Computed values

Crystal; Case; Method; Remark; Initial-state chemical shift of the O 1s binding energy from its mean in the defect-free film [eV]; Initial-state O 1s core-level binding energy shift relative to the same atom in the defect-free structure [eV]
amorphous mixed oxide of indium, gallium and zinc in the atomic proportions 2:3:1; "O atom (bonded to 1 In and 2 Ga; 3.94 Å from the defect) at an O vacancy (charge +2; the missing O was bonded to 2 In and 2 Zn; nearest metals In at 1.8 Å, Zn at 2.0 Å, Zn at 2.3 Å, In at 3.0 Å and Ga at 3.3 Å)"; r2SCAN meta-GGA; "not checked against measurements; a learned potential made the glass; without the cell's charged background, about 0.2 eV higher per unit of positive charge; with the core hole its sign may differ"; -0.27; -0.55
amorphous In-Ga-Zn oxide (In:Ga:Zn = 1:4:1); "O atom (bonded to 2 In, 1 Ga and 1 Zn; 3.21 Å from the defect) at interstitial H (charge -1; as H on metal; nearest metals In at 1.9 Å, Ga at 1.9 Å, Zn at 2.6 Å, Ga at 2.8 Å and Zn at 3.1 Å)"; r2SCAN meta-GGA; "not checked against measurements; a learned potential made the glass; usually not the lowest form at this charge; includes a lasting rearrangement of the glass; without the cell's charged background, about 0.2 eV higher per unit of positive charge; with the core hole its sign may differ"; 0.51; -0.01
amorphous Ga-Zn mixed oxide with a molar Ga-to-Zn ratio of 2:1; "O atom (bonded to 3 Ga; 1.64 Å from the defect) at interstitial H (charge -1; as a hydroxyl; nearest metals Zn at 2.3 Å, Ga at 2.4 Å, Ga at 2.5 Å, Ga at 2.7 Å and Ga at 2.8 Å)"; r2SCAN meta-GGA; "not checked against measurements; a learned potential made the glass; metals trap two of the electrons; includes a lasting rearrangement of the glass; without the cell's charged background, about 0.2 eV higher per unit of positive charge; with the core hole its sign may differ"; 0.67; 0.52
low-density non-crystalline InGaZnO4 (mass density 5.24 g/cm³); "O atom (bonded to 2 Ga and 1 Zn; 2.99 Å from the defect) at an O vacancy holding two H (charge 0; as two H on metals; the missing O was bonded to 1 In, 1 Ga and 1 Zn; nearest metals Ga at 1.7 Å, Zn at 2.0 Å, In at 2.6 Å, Zn at 3.0 Å and In at 3.6 Å)"; r2SCAN meta-GGA; "not checked against measurements; a learned potential made the glass; includes a lasting rearrangement of the glass; with the core hole its sign may differ"; -0.16; -0.11
amorphous Ga-Zn mixed oxide with a molar Ga-to-Zn ratio of 5:1; "O atom (bonded to 3 Ga; 3.92 Å from the defect) at an O vacancy (charge +2; the missing O was bonded to 4 Ga; nearest metals Ga at 2.0 Å, Ga at 2.1 Å, Ga at 2.3 Å, Ga at 2.4 Å and Ga at 3.6 Å)"; r2SCAN meta-GGA; "not checked against measurements; a learned potential made the glass; without the cell's charged background, about 0.2 eV higher per unit of positive charge; with the core hole its sign may differ"; 0.42; 0.36
amorphous form of Ga2O3; "O atom (bonded to 3 Ga; 2.94 Å from the defect) at interstitial H (charge -1; as a hydroxyl; nearest metals Ga at 2.5 Å, Ga at 2.5 Å, Ga at 2.7 Å, Ga at 2.9 Å and Ga at 3.1 Å)"; r2SCAN meta-GGA; "not checked against measurements; a learned potential made the glass; metals trap two of the electrons; without the cell's charged background, about 0.2 eV higher per unit of positive charge; with the core hole its sign may differ"; -0.01; -0.27
amorphous In-Ga mixed oxide with a molar In-to-Ga ratio of 2:1; "O atom (bonded to 2 In and 1 Ga; 2.66 Å from the defect) at interstitial H (charge -1; as H on metal; nearest metals Ga at 1.6 Å, In at 2.5 Å, In at 2.8 Å, In at 3.0 Å and Ga at 3.2 Å)"; r2SCAN meta-GGA; "not checked against measurements; a learned potential made the glass; usually not the lowest form at this charge; without the cell's charged background, about 0.2 eV higher per unit of positive charge; with the core hole its sign may differ"; -0.18; -0.22